First-principles data

Crystal, Case, Functional, "Mean dimensionless internal parameter, u"
wurtzite AlN with Mg on 16.7% of the cation sites and Hf on 16.7% of the cation sites, "(0001) film at -3% biaxial strain, one quasi-random Al32Mg8Hf8N48 cell", r2SCAN+rVV10, 0.3772